Calculated properties

Task: estimate the HSE06 result for the Zn_Al–N_O pair in alpha-Al2O3 in R-3c (charge 0, spin 1, about C1 symmetry, nucleus: N with 3 Al at 1.90 to 2.23 Å and 1 Zn at 2.28 Å, part of the defect and with the most spin).
Answer: p-projected spin magnetization within the atom's PAW sphere 1.050 electrons